First-principles data

DFT-r2SCAN predicts that Co2FeGe (space group P4/mmm) has a normalized volume derivative of the magnetic moment, (V/M)(dM/dV) of 0.43 and a bulk modulus B of 198 GPa.